Computed values

| Compound | Case | Theory | Remark | Ru 3d5/2 core-level binding energy relative to E_F (calibrated against one experimental peak) [eV] | Ru 3d5/2 BE shift from the substrate signal [eV] |
|---|---|---|---|---|---|
| uncovered (0001) face of ruthenium | Ru atom (bonded to 10 C) of intact adsorbed Ru(EtCp)2, adsorption density 0.99 nm⁻² | PBEsol ΔSCF on r²SCAN+rVV10 geometries | its lab check passed, but had no case like this; at best metastable, as a reacted form is lower; a charge-transfer final state, so the main line may lie higher; less sure for a transition metal in a compound | 280.25 | 0.26 |